## Si2N2O [Cmc21], P incorporated on the Si sublattice next to Al incorporated on the Si sublattice (PSi–AlSi), C1-symmetric defect with net charge 0
RPBE at r²SCAN's lattice results
P-O bond distance at the defect site: 1.535 Å